Calculated properties

An O atom (bonded to 1 In and 2 Ga; 3.76 Å from the defect) at an O vacancy (charge +2; the missing O was bonded to 1 In, 1 Ga and 1 Zn; nearest metals Zn at 2.0 Å, In at 2.3 Å, Ga at 2.9 Å, Zn at 3.2 Å and Ga at 3.3 Å) in low-density a-InGaZnO₄ (ρ = 4.75 g/cm³) was studied in LAK on r2SCAN geometries (remark: such values missed their lab check; a learned potential made the glass), where its C_Q(¹⁷O) equals 4.01 MHz.